Formula; Case; Theory; Remark; Mean nearest-neighbor distance of Pb [Å]; Displacement of Pb from the lattice site [Å]; Mean nearest-neighbor distance of the replaced atom in the undoped host [Å]
F-43m InAs host with lead incorporated at 3.12% of the indium lattice positions (5.6×10²⁰ cm⁻³); periodically repeated neutral dopants, r2SCAN+rVV10 lattice constants of the pristine host, site symmetry -43m; DFT (r2SCAN); not checked against measurements; 2.767; 0.00; 2.634
F-43m GaAs host with lead incorporated at 3.12% of the gallium lattice positions (6.9×10²⁰ cm⁻³); periodic doping, neutral charge state, lattice vectors held at pristine r2SCAN values, -43m symmetry at the dopant; DFT (r2SCAN); not checked against measurements; 2.716; 0.00; 2.454